First-principles data

1. uncovered cubic TaN(100) in a distorted form, tetrakis(dimethylamido)hafnium adsorbed on a full inhibitor layer of (dimethylamino)trimethylsilane (bound by SiMe3(NMe2) → SiC5H14N* + ½ H2; 1.9 per nm²), 1.54 nm² surface unit cell: r²SCAN+rVV10 (remark: its electronic state is in doubt; the ideal slab's distortion is peculiar to this cell) closest approach of the molecule's H to any surface Ta atom 2.71 Å, total Bader charge of the adsorbed molecule -0.03 e